first transition state in the aqueous cleavage of the W-N bond of WO2(OH)-NHWO2OH (a cluster model of the oxidised surface of a nitride of W) by HF with H3O⁺, 3 further explicit waters, etchant at 1 mol/L, its parts already together, a path on which the metal first binds the new group; at this point: W-F forms and H transfer | B3LYP-D4/C-PCM | W(central)–N(leaving) bond length: 2.193 Å | magnitude of the imaginary wavenumber: 169 cm⁻¹ | length of the forming W–F bond: 2.297 Å | ∠(forming bond, bond to LG): 86 °
WOF4(g) + HN(CH3)2(g) → WO(N(CH3)2)F3(g) + HF(g) | ωB97X-D3(BJ) | newly formed W–N bond distance in product 1: 1.90 Å | Mayer bond order of the new W-N bond in the first product: 1.28 | W Hirshfeld charge (first product): 0.88 e | H-F bond length in the second product (bond formed by the reaction): 0.93 Å | MBO(H–F) for the new bond in the second product: 0.97
the product complex of the gas-phase ligand exchange W((CH3)3CN)2(N(CH3)2)2 + BH3 → WH((CH3)3CN)2(N(CH3)2) + BH2N(CH3)2, singlet | ωB97X-D3(BJ) | interatomic distance R(W-N) for the bond cleaved during the reaction: 2.23 Å | W-N MBO (bond broken on reaction): 0.50 | interatomic distance R(B-H) for the bond cleaved during the reaction: 3.77 Å | B-H MBO (bond broken on reaction): 0.00 | W-H bond distance (bond that forms during the reaction): 1.73 Å | W-H Mayer bond order (bond formed by the reaction): 0.94
third transition state in the aqueous cleavage of the W-N bond of WO2(OH)-NHWO2OH (a cluster model of the oxidised surface of a nitride of W) by H3PO4, 3 further explicit waters, etchant at 1 mol/L, a path on which the metal first binds the new group; at this point: W-N breaks | B3LYP-D4/C-PCM (remark: the vibrations don't confirm a saddle) | W(central)–N(leaving) bond length: 3.166 Å | magnitude of the imaginary wavenumber: 16 cm⁻¹